Calculated properties

DLPNO-CCSD(T)/CBS//B3LYP-D4 plus ωB97M-V/SMD solvation predicts that the aqueous reaction CH3C(O)OOH + H14F2Si10 (SMILES F[Si]1(F)[SiH]2[SiH2][SiH]3[SiH2][SiH]([SiH2]2)[SiH2][SiH]1[SiH2]3) → CH3COOH + H14F2OSi10 (SMILES F[Si]1(F)O[SiH]2[SiH2][SiH]3[SiH2][SiH]([SiH2]2)[SiH2][SiH]1[SiH2]3) (undissociated molecules at 1 mol/L in pure water, no explicit solvent) (remark: checked against only a few measurements) has a Gibbs energy of reaction at 25 °C of -526.9 kJ/mol.
PBE0-D3(BJ)/SMD//B3LYP-D4 predicts that the aq. reaction producing CH₃COOH + GeF₃(OSnH₃) from CH₃C(O)OOH + GeF₃(SnH₃) (1 M in pure H2O, no dissociation, no explicit solvent waters) (remark: checked against only a few measurements) has a Gibbs energy of reaction at 25 °C of -308.5 kJ/mol.
PBE0-D3(BJ)/SMD//B3LYP-D4 predicts that the aq. reaction producing H₂ + GeH₃(OH) from H₂O + GeH₄ (1 M in pure H2O, no dissociation, no explicit solvent waters) (remark: checked against only a few measurements) has a Gibbs energy of reaction at 25 °C of 7.2 kJ/mol.
PBE0-D3(BJ)/SMD//B3LYP-D4 gives the aq. reaction producing GeH₄ + GeCl(OH)₂(GeH₃) from HCl + Ge(OH)₂(GeH₃)₂ (1 M in pure H2O, no dissociation, no explicit solvent waters) (remark: checked against only a few measurements) a Gibbs energy of reaction at 25 °C of -56.0 kJ/mol.
ωB97M-V/SMD//B3LYP-D4 gives the formation of Hf(OH)₃(NH₂) and Hf(OH)₄ from NH₃ and Hf(OH)₃(OHf(OH)₃) in an aqueous medium (1 M in pure H2O, no dissociation, no explicit solvent waters) (remark: checked against only a few measurements) a Gibbs energy of reaction at 25 °C of 86.0 kJ/mol and an electronic energy of reaction of 91.9 kJ/mol.
PBE0-D3(BJ)/SMD//B3LYP-D4 predicts that the aq. reaction producing H₂O + Si(OH)₃(OOH) from H₂O₂ + Si(OH)₄ (1 M in pure H2O, no dissociation, no explicit solvent waters) (remark: checked against only a few measurements) has a Gibbs energy of reaction at 25 °C of 25.2 kJ/mol.
ωB97M-V/C-PCM//B3LYP-D4 gives the aq. reaction producing PH₂Br + InBr(OH)₂(H₂O) from Br₂ + In(OH)₂(PH₂)(H₂O) (1 M in pure H2O, no dissociation, no explicit solvent waters) (remark: checked against only a few measurements) a Gibbs energy of reaction at 25 °C of -193.5 kJ/mol.
ωB97M-V/SMD//B3LYP-D4 gives the aqueous reaction NH2OH + Si(OH)2(OSiH3)2 → Si(OH)2(ONH2)(OSiH3) + SiH3(OH) (undissociated molecules at 1 mol/L in pure water, no explicit solvent) (remark: checked against only a few measurements) a Gibbs energy of reaction at 25 °C of 19.2 kJ/mol and an electronic energy of reaction of 18.5 kJ/mol.
LC-ωPBE-D3(BJ)/SMD//B3LYP-D4 predicts that the aqueous reaction HF + SiH2F(GeH3) → SiH2F2 + GeH4 (undissociated molecules at 1 mol/L in pure water, no explicit solvent) (remark: checked against only a few measurements; the continuum hydrates HF too weakly) has a Gibbs energy of reaction at 25 °C of -120.7 kJ/mol.
ωB97M-V/SMD//B3LYP-D4 gives the formation of In(OH)₃(H₂O) and Sn(OH)₄ from H₂O and Sn(OH)₃(OIn(OH)₂(H₂O)) in an aqueous medium (1 M in pure H2O, no dissociation, no explicit solvent waters) (remark: checked against only a few measurements) a Gibbs energy of reaction at 25 °C of -1.9 kJ/mol and an electronic energy of reaction of 34.0 kJ/mol.
LC-ωPBE-D3(BJ)/SMD//B3LYP-D4 gives the aqueous reaction CH3COOH + Ga(OH)2(PH2)(H2O) → Ga(OH)2(OC(O)(CH3))(H2O) + PH3 (1 M in pure H2O, no dissociation, no explicit solvent waters) (remark: checked against only a few measurements) a Gibbs energy of reaction at 25 °C of -32.8 kJ/mol.
PBE0-D3(BJ)/SMD//B3LYP-D4 predicts that the aqueous reaction Si(OH)(CH3)2(OSi(OH)3) + H2O → Si(OH)2(CH3)2 + Si(OH)4 (undissociated molecules at 1 mol/L in pure water, no explicit solvent) (remark: checked against only a few measurements) has a Gibbs energy of reaction at 25 °C of 4.1 kJ/mol.
r2SCAN-D4/SMD//B3LYP-D4 predicts that the aqueous reaction HCl + Si(OH)(NHSiH3)3 → SiH3(NH2) + SiCl(OH)(NHSiH3)2 (undissociated molecules at 1 mol/L in pure water, no explicit solvent) (remark: checked against only a few measurements) has a Gibbs energy of reaction at 25 °C of -33.4 kJ/mol.
r2SCAN-D4/SMD//B3LYP-D4 predicts that the formation of SiCl(OH)₃ and SiH₃(NHSiH₃) from HCl and Si(OH)₃(N(SiH₃)₂) in an aqueous medium (1 M in pure H2O, no dissociation, no explicit solvent waters) (remark: checked against only a few measurements) has a Gibbs energy of reaction at 25 °C of -33.7 kJ/mol.
DLPNO-CCSD(T)/CBS//B3LYP-D4 plus ωB97M-V/SMD solvation predicts that the aq. reaction yielding H₂O + SiF₃(OP(O)(OH)₂) from H₃PO₄ + SiF₃(OH) (1 M in pure H2O, no dissociation, no explicit solvent waters) (remark: checked against only a few measurements) has a Gibbs energy of reaction at 25 °C of 22.6 kJ/mol.
LC-ωPBE-D3(BJ)/SMD//B3LYP-D4 predicts that the aqueous reaction Si(CH3)(OSiH3)3 + HF → SiF(CH3)(OSiH3)2 + SiH3(OH) (undissociated molecules at 1 mol/L in pure water, no explicit solvent) (remark: checked against only a few measurements; the continuum hydrates HF too weakly) has a Gibbs energy of reaction at 25 °C of -26.1 kJ/mol.